Computed values

We ran PBEsol ΔSCF on r²SCAN+rVV10 geometries on a Zr atom (in a molecule with no bond to the surface; bonded to 3 N and 5 C) of intact adsorbed ZrCp(NMe2)3 on a-SiO2 (4.1 OH/nm²) (coverage 0.69 per nm²) (remark: its lab check passed, but had no case like this; one small patch, and a learned potential made the glass; the surface is metastable, as it has a lower form; its calibration, in a metal, may not carry over; at best metastable, as a reacted form is lower; less sure for a transition metal in a compound) and found that its Zr 3d5/2 XPS peak position on a binding-energy scale zeroed at the adsorbate-free surface's vacuum level and calibrated with one measured line is 186.02 eV. We ran r²SCAN+rVV10 on the reaction In(Me2amd)* + H(Me2amd)(g) → In(Me2amd)2* + H* (on O) (Me2amd = N,N'-dimethylacetamidinate) at a top In atom (originally bonded to 5 O) on bare (111) facet of bixbyite-structured In2O3 (1.78 nm² cell) (remark: not checked against measurements; a state may be metastable) and found that its ligand uptake energy (negative = exothermic) is -0.30 eV.